DFT results

## orthorhombic Ga5Rh2Mg [Immm, orthorhombic]
r²SCAN results
unscreened free-carrier plasma energy ħω_p: 4.44 eV
unscreened plasma energy (minimum over polarisation directions): 4.05 eV
energy of the lowest plasmon mode: 15.13 eV
localized surface plasmon resonance quality factor −ε1/ε2 at 633 nm: 0.17
solar-weighted absorptance of an optically thick sample: 40 %
luminous transmittance of a 10 nm thick film: 24 %